Calculated properties

crystal & space group & method & total magnetic moment per atom [μB per atom] \\
\hline
Sc$_{2}$TaC$_{2}$ & P$\bar{3}$m1 & DFT-r2SCAN & 0.00 \\